PBE gives the cadmium zinc telluride CdZnTe<sub>2</sub> (P-4m2) (uniaxially strained by -1.6% along [001]) a lowest zone-centre optic mode frequency (negative when imaginary) of 44.19 1/cm.